Computed values

Formula & Space group & Case & Functional & Remark & Result \\
\hline
Al$_5$Y$_3$O$_{12}$ garnet & - & As replacing O & r2SCAN & - & unpaired electrons (charge +5) 0.0; unpaired electrons (charge +4) 1; unpaired electrons (charge +3) 0.0; unpaired electrons (charge +1) 0.0; unpaired electrons (charge 0) 1; unpaired electrons (charge -1) 0.0 \\
Si at the (11-23)[1-100] symmetric tilt grain boundary in hcp Ru & - & substituting for Ru, 3.63 solute atoms per nm² & LAK + Landauer transport & the same calculation in r2SCAN missed its lab check on pure metals' clean boundaries; the solute changed the boundary's structure; may not be converged & specific resistance added to the clean boundary's 0.168 fΩ m²; specific resistance 0.825 fΩ m²; mean electron reflection probability 59.0 %; Landauer conductance per area 0.7154 ×10¹⁵ S/m² \\
bare W(110) & - & O atom (bonded to H and C, and to W of the surface) of intact adsorbed MeOH, coverage 0.88 per nm² & r2SCAN on r2SCAN+rVV10 geometries & - & Bader charge of O (ground state) -1.26 e; Bader charge of O (with the core hole, counting its charge) -1.16 e; adsorbate's gain of Bader electrons with the core hole (which overstates the charge transfer) 0.48 \\
Σ37 (610)[001] symmetric tilt grain boundary in CsCl-type IrAl & - & - & RPBE & not checked against measurements & work of separation 3.42 J/m² \\
coherently strained W film on bare cubic TaN(100) & - & - & PBEsol & the same calculation in r2SCAN+rVV10 missed its lab check on wetting; depends on the slab's thickness, as the crystal is unstable; a soft, vacancy-free slab, unlike the real crystal; the slab's layers can slide, which moves energies by 0.2 eV & energy per atom to add monolayer 1 from the unstrained bulk metal (negative if it wets) 1.81 eV; change in surface energy from the first monolayer, against the bulk metal 3.01 J/m²; binding energy per atom of the first monolayer against free atoms (positive if bound) 7.33 eV \\
TiN & Fm$\bar{3}$m & Cu diffusing by the vacancy mechanism, substitutional on the Ti site, paired with V_Ti & PBEsol on r2SCAN geometries & not checked against measurements; activation energies built on it missed their lab check & migration barrier (in all three dimensions) 3.01 eV; top of the highest hop in which the guest moves (above the lowest guest-vacancy pair) 0.30 eV \\
reaction Rh(cyclo[CCHCHCHCH])* → Rh* + cyclo[CCHCHCHCH]* on Si-terminated MnP-type RhSi(011) (axes b < a < c) & - & - & RPBE//rev-vdW-DF2 & the saddle has no imaginary mode on a rigid slab & activation barrier from the adsorbed reactant 1.59 eV \\
the gas-phase reaction AlCl3(NHMe2) → AlCl3 + HNMe2 & - & - & ωB97M(2)//PBE0-D3(BJ) & this method missed its lab check & bond dissociation enthalpy at 298 K 183.2 kJ/mol \\
free-standing (100) slab of antipolar orthorhombic (Pbca) Hf$_{0.5}$Zr$_{0.5}$O$_2$ with 6 cation layers & - & 1 H$_2$O adsorbed on each side of the slab per 27 Å² cell, Hf and Zr on alternating planes, indexed to a 10.0 × 5.2 × 5.1 Å bulk cell & r2SCAN+rVV10 & not checked against measurements & effective coordination number in cation layer 1 (counted from the surface, mean of both faces) 6.1; effective coordination number in cation layer 2 (counted from the surface, mean of both faces) 6.8; effective coordination number in cation layer 3 (counted from the surface, mean of both faces) 6.9 \\
interstitial C at the asymmetric 35.4° grain boundary (1 -4 1)/(-11 -4 5) (Σ27) in bcc Mo & - & site ranked 1 of 67 from the most stable by a learned potential, 0.79 solute atoms per nm² & r2SCAN & the solute changed the boundary's structure & shortest C-Mo distance 2.05 Å; Bader charge of the C solute -1.47 e; Voronoi volume of the C solute 10.9 Å³ \\
the reaction SiIOCH(CH2N(CH3)2)(CH3)* → SiOCH(CH2N(CH3)2)(CH3)* + I* on Ni-terminated δ-Ni2Si(100) (axes b < a < c) & - & - & rev-vdW-DF2 & this method missed its lab check; the saddle is mainly another motion than the bond's breaking & activation barrier from the adsorbed reactant 0.17 eV \\
bare monoclinic HfO2(-111) & - & Si atom (in SiH3; bonded to 3 H, and to O of the surface) of reacted Si2H6 (split into SiH3 (on O) and SiH3 (on Hf)), coverage 0.76 per nm² & PBEsol ΔSCF on r2SCAN+rVV10 geometries & its lab check passed, but had no case like this; other products may be lower & core-level Si 2p3/2 binding energy (from the vacuum level of the adsorbate-free surface, calibrated to one measured line) 106.83 eV \\
Ga$_2$O$_3$ (amorphous) & - & O atom (neighbours Ga at 1.93 Å (which has 4 O), Ga at 1.94 Å (4 O), Ga at 2.07 Å (5 O), Ga at 2.30 Å (5 O)), quenched sample no. 1, free of defects, convolved with a 1 eV broadening function, energies calibrated on the observed peak of ZnO & LAK with a full core hole on r2SCAN geometries & such values missed their lab check; a learned potential made the glass & onset of the O K-edge absorption (where the cross-section reaches 0.25 Mb) 532.98 eV; centroid of the O K-edge absorption (over 528 to 548 eV) 538.33 eV; peak energy of the O K-edge absorption (1st of 2 peaks) 534.4 eV; peak energy of the O K-edge absorption (2nd of 2 peaks) 538.9 eV \\
single Ir adatom at an A-type step on Ir(111) with Mn in every other edge site & - & - & r2SCAN+rVV10 & this method missed its lab check on metal adatoms; the adatom is metastable, as it's lower once it enters or rearranges the surface; the added element's arrangement is assumed & adsorption energy at the step's foot, from the free atom (negative if bound) -7.019 eV \\
second transition state in the aqueous cleavage of the Si-O bond of Si(OH)-O at a corner of the cube Si8O12, whose other corners bear H (a cluster model of SiO2) by HF with H3O⁺ & - & 3 further explicit waters, etchant at 1 mol/L, its parts already together, associative path; at this point: H transfer & ωB97M-V/SMD//B3LYP-D4 & - & Si-O Wiberg bond order (bond to the leaving group) 0.67; intrinsic atomic orbital charge on the central Si 1.90 e; intrinsic atomic orbital charge on the leaving O -0.99 e \\
gaseous Ti(NEtMe)3 & - & name: tris(ethylmethylamido)titanium & ωB97X-D3(BJ) & - & Ti-N distance (center to ligand) 1.923 Å; smallest N-Ti-N angle 119 degrees; largest N-Ti-N angle 122 degrees \\